{"formula": "reaction PhEt* → cyclo[C(CHCH3)CHCHCHCHCH]* + H* on Ru(10-11)", "case": "PhEt: ethylbenzene", "xc": "RPBE//rev-vdW-DF2", "activation energy from the adsorbed reactant [eV]": 0.22, "energy of the activated complex relative to the reactant in the gas phase [eV]": -0.38}
{"formula": "bixbyite indium oxide", "sg": "Ia3̄", "case": "N(O)–Ge(In) center, charge +1, spin 1/2, on the In site with 6 O at a mean 2.18 Å, about C1 symmetry, nucleus: Ge with 5 O at 1.93 to 1.99 Å and 1 N at 1.96 Å, part of the defect, 1.96 Å from the atom with the most spin", "xc": "HSE06", "remark": "this charge is never the stable one; the isotropic part lacks core polarization", "⁷³Ge Fermi contact hyperfine interaction [MHz]": 19.4, "anisotropic ⁷³Ge hyperfine coupling constant b (A∥ = a + 2b) [MHz]": 0.37}
{"formula": "polar orthorhombic (Pca21) ZrO2 with Ce on 6.25% of the cation sites", "case": "(111) film at +2% biaxial strain, one quasi-random Zr30Ce2O64 cell, uniform polarization reversal with the polar and spacer layers swapping roles", "xc": "r2SCAN+rVV10", "mean anion shift relative to the cation sublattice [angstrom]": 0.509, "mean effective charge of an anion over its switching displacement [e]": -1.95}
{"formula": "electron-impact fragmentation of SiFBr gas into the cation SiBr⁺ and the atomic anion F⁻", "xc": "ωB97M-V//ωB97X-D3(BJ)", "remark": "not checked against measurements", "thermochemical threshold at 0 K [eV]": 10.10}
{"formula": "gaseous W(O)Me2⁻", "case": "doublet, anion of: dimethyloxotungsten", "xc": "ωB97X-D3(BJ)", "net Hirshfeld charge on the W atom [e]": 0.11, "net Hirshfeld charge on the O atom [e]": -0.45, "stockholder (Hirshfeld) charge on each methyl ligand [e]": -0.33, "Hirshfeld spin population on the W atom": 0.94, "Hirshfeld spin population on the O atom": -0.02, "Hirshfeld Nα − Nβ for each methyl ligand": 0.04}
{"formula": "gas-phase bond fission of IF₄ yielding IF₃ + F", "xc": "PBE0-D3(BJ)//ωB97X-D3(BJ)", "remark": "not checked against measurements", "bond cleavage energy at 0 K [eV]": 1.94}
{"formula": "amorphous Al2O3 with 7.2 OH per nm²", "case": "reaction [C2H3O2]* + AlMe3 → Me* + [C2H3O2]AlMe2* (AlMe3 = trimethylaluminium) at a full inhibitor layer of acetic acid (bound by AcOH + OH* → C2H3O2* + H2O; 5.4 per nm²), less one molecule per cell,, 1.11 nm² cell", "xc": "r2SCAN+rVV10", "remark": "one patch of a glass that a learned potential made; the reference layer relaxed to a lower form; the slab has a lower form", "smaller reactive Al-O separation at the transition state [angstrom]": 1.93, "longer reacting Al-O distance at the transition state [angstrom]": 2.04, "smaller reactive C-Al separation at the transition state [angstrom]": 2.07, "longer reacting C-Al distance at the transition state [angstrom]": 2.56}
{"formula": "amorphous In-Ga-Zn oxide (In:Ga:Zn = 1:1:4)", "case": "O atom (of a hydroxyl; neighbours Ga at 1.89 Å (which has 4 O), Zn at 2.05 Å (3 O), Zn at 2.26 Å (5 O); H at 0.976 Å; 0.98 Å from the defect) at interstitial H (charge -1; as a hydroxyl; nearest metals Zn at 2.4 Å, Zn at 2.5 Å, Ga at 2.5 Å, Ga at 2.8 Å and In at 3.2 Å)", "xc": "HSE06 ΔSCF on r2SCAN geometries", "remark": "a learned potential made the glass; it may ionize in a larger cell; metals trap two of the electrons, and in HSE06 such forms are almost never as stable as charge +1; includes a lasting rearrangement of the glass; without the cell's charged background, about 0.2 eV higher per unit of positive charge", "ΔBE(O 1s) relative to the O mean in the defect-free film [eV]": 1.50}
{"formula": "silicon", "case": "Nbᵢ defect, spin-polarized, total moment 1 μB at charge state 0 and 0 μB at charge state -1", "xc": "HISS", "remark": "such values missed their lab check", "vertical emission energy for recombination of a conduction band electron with the defect in charge state 0 [eV]": 0.09, "vertical defect-to-conduction-band transition energy, initial charge -1 [eV]": 0.26, "vertical emission energy for radiative capture of a hole by the defect in charge state -1 [eV]": 1.16, "E_abs for hole photoemission to the valence band from q = 0 (vertical) [eV]": 1.33}
{"formula": "polar Pca2₁ HfO₂ containing In on 18.8% of cation sites together with compensating O-site vacancies on 4.69% of O sites", "case": "all stresses relaxed to zero, one SQS model Hf₂₆In₆O₆₁, homogeneous (not domain-wall) switching with polar and spacer layers swapped", "xc": "r2SCAN+rVV10", "mean anion shift relative to the cation sublattice [angstrom]": 0.478, "mean effective charge of an anion over its switching displacement [e]": -1.95}
{"formula": "BiCl₃ adsorbed on silanol-terminated α-cristobalite SiO₂(101), 4.9 single (non-geminal) silanols per nm²", "case": "coverage 0.61 × 10¹⁴ cm⁻², molecular state", "xc": "r2SCAN+rVV10", "shortest adsorbate–surface Bi–O distance [angstrom]": 2.68, "min. d(H···Cl), H-bond with surface O-H as the donor [angstrom]": 2.18, "largest Δd(Bi-Cl) on adsorption [angstrom]": 0.101}
{"formula": "a free-standing (001) film of 7 cation layers cut from α-PbO2-type (Pbcn) TiO2", "case": "indexed on a 4.5 × 5.5 × 4.9 Å cell, bare", "xc": "one-shot HSE06 on r2SCAN+rVV10 orbitals and geometries", "remark": "this method missed its lab check; the k-mesh can miss a band edge", "ionization energy from the bulk VBM averaged over both surfaces [eV]": 8.09}
{"formula": "monoclinic HfO₂(1̄11) hydroxylated to 2.3 OH/nm² at terminal sites and 2.3 OH/nm² at bridging sites", "case": "reaction HfCl4 → HfCl3* + Cl*, slab cell with a surface area of 1.31 nm²", "xc": "HSE06-D3(BJ)//r2SCAN+rVV10", "remark": "not checked against measurements; other bonds change too", "energy of the adsorbed products relative to the separated reactants [eV]": -3.18}
{"formula": "elementary step Al(N(CH₃)₂)Cl₂* → AlCl₂* + N(CH₃)₂* over γ-TiAl(110) with Al termination", "xc": "harmonic transition-state theory on optB88-vdW//rev-vdW-DF2", "remark": "the same calculation in rev-vdW-DF2 missed its lab check on barriers", "log10 of the rate constant of the forward reaction in s⁻¹ at 200 °C": 3.8, "log10 of the rate constant of the forward reaction in s⁻¹ at 300 °C": 5.5, "log10 of the rate constant of the forward reaction in s⁻¹ at 400 °C": 6.7, "log10(k_rev/s⁻¹) at 300 °C, per site at unit coverages": 8.4, "log10 of the reaction probability per gas-surface collision at 300 °C": 0.0}
{"formula": "CsCl-type HgLi", "case": "relaxed using the r2SCAN functional", "xc": "LAK + Boltzmann transport with a constant relaxation time", "remark": "the same calculation in r2SCAN missed its lab check on Hall coefficients for a constant mean free path", "ordinary Hall effect (OHE) coefficient at 295 K (weak field, negative for electrons) [×10⁻¹⁰ m³/C]": -0.955}
{"formula": "amorphous phase of In-Ga-Zn-O with 2:1:1 cation stoichiometry", "case": "O atom (neighbours Ga at 1.91 Å (which has 5 O), In at 2.08 Å (4 O), In at 2.25 Å (6 O), In at 2.43 Å (5 O); 3.39 Å from the defect) at an O vacancy holding one H (charge +1; as H on metal; the missing O was bonded to 3 In and 1 Zn; nearest metals In at 1.9 Å, In at 2.2 Å, In at 2.3 Å, Ga at 3.5 Å and Zn at 3.5 Å)", "xc": "r2SCAN", "remark": "not checked against measurements; a learned potential made the glass; includes a lasting rearrangement of the glass; without the cell's charged background, about 0.2 eV higher per unit of positive charge; with the core hole its sign may differ", "initial-state O 1s core-level binding energy shift relative to the O average in the defect-free film [eV]": 0.91, "initial-state contribution to the O 1s binding energy shift, referenced to the same atom with no defect present [eV]": 0.41}
{"formula": "gas-phase dissociation InMe(nBu) → In(nBu) + CH3", "xc": "CCSD(T)//ωB97X-D3(BJ)", "remark": "not checked against measurements", "bond cleavage energy at 0 K [eV]": 1.08}
{"formula": "H-terminated GaN(0001)", "case": "reaction Mg(C5H5)2(g) + H* → MgC5H5* + C5H6(g) (exchange with a surface group; the molecule's C atom bonds to the surface group's H atom, and the rest of the molecule stays on the surface) at a surface Ga atom, 75% H coverage of the top-layer atoms, lateral cell area 1.05 nm²", "xc": "r2SCAN+rVV10", "remark": "other bonds change too", "ZPE correction to the adsorption energy of the unreacted adsorbed state [eV]": 0.00, "zero-point correction to ΔE_rxn, from the separated reactants to the separated products [eV]": 0.04}
{"formula": "Rh self-diffusion along the coincidence interface of Rh(111) with Ta-terminated WC-type TaN(0001)", "case": "matched at 16:13 surface cells, rotated by 13.9°, TaN strained by 1.5% and 1.5%", "xc": "r2SCAN", "remark": "this method missed its lab check; an idealized interface", "migration activation energy of Rh monovacancies along [1̄01] [eV]": 1.39, "migration activation energy of Rh monovacancies along [12̄1] [eV]": 1.39, "rhodium self-interstitial migration barrier, [1̄01] direction [eV]": 0.89, "rhodium self-interstitial migration barrier, [12̄1] direction [eV]": 0.89}
{"formula": "pseudomorphic Al0.25Ga0.75N on GaN(0001)", "case": "N atom (bonded to 1 Al at 1.91 Å and 3 Ga at 1.95 Å; 5.1 Å from the defect's centre; 4.2 Å into the Al0.25Ga0.75N from the interface at the N face (000-1) of GaN) at an N vacancy (charge +1; 0.9 Å into the GaN from the interface at the N face (000-1) of GaN) in a stack", "xc": "HSE06 ΔSCF", "remark": "atoms' shifts narrowly missed their lab check; one small model of the interface; the alloy is an ordered stand-in", "N 1s BE shift vs. the same atom without the defect [eV]": 0.37}
{"formula": "the aqueous conversion of [Cu(CH2N5)(OH)(H2O)3] (square pyramidal, doublet, ligand bound by 1 ring N) to [Cu(CH2N5)(OH)(H2O)2] (square planar, doublet, ligand bound by 1 ring N)", "case": "balanced by liquid water; ligand, in any protonation state: 5-aminotetrazolate", "xc": "LC-ωPBE-D3(BJ)/SMD//B3LYP-D4 with no outer waters", "remark": "not checked against measurements", "standard Gibbs free energy change at 25 °C [kJ mol⁻¹]": -2.6}
{"formula": "single Cu atom inserted into an organosilicate glass network (SiCOH) with a 2:3 ratio of methyl groups to Si atoms", "case": "total charge -1, EF halfway between the band edges, sample mean over cells with the metal at each cell's lowest-energy site", "xc": "PBEsol on r2SCAN geometries", "remark": "not checked against measurements; the glass is a bond-switching model", "solution energy referenced to bulk Cu [eV]": 4.09, "solution energy relative to a free Cu atom [eV]": 0.01}
{"formula": "NH₂NH/Mo(111)", "xc": "rev-vdW-DF2", "q_Bader(ads) [e]": -0.53, "Δφ on adsorption at 1.2 nm² per adsorbate [eV]": -0.61, "highest harmonic vibrational frequency of the adsorbate [cm^-1]": 3353}
{"formula": "gas-phase protolysis Pt(MeCp)(CH3)3 + CH3CH(CH3)OH → Pt(CH3CH(CH3)O)(MeCp)(CH3)2 + CH4", "xc": "PBE0-D3(BJ)//ωB97X-D3(BJ)", "remark": "the same calculation in ωB97M-V missed its lab check on transition metals' reaction enthalpies", "enthalpy of reaction at 298 K [kJ mol⁻¹]": 25.9}